The (100) surface of Cs2SnCl2I2 (I4/mmm) (8.3 Å film) was studied in PBEsol+D3, where its ionization potential (IP) equals 4.73 eV.